compound & symmetry & system & method & calculated largest gap near E$_F$ [eV] & calculated energy gap between occupied and unoccupied states [eV] \\
\hline
Ge$_8$SSe$_5$Te$_2$ & Pm & P substitutional on Te (site 2 of 2), substituted fraction x = 1/4 & r2SCAN+rVV10 & 0.766 & 0.000 \\
Cs2PdI2Cl4 & I4/mmm & Rb substituting for Cs, 1 in 8 & DSH & 1.827 & 1.827 \\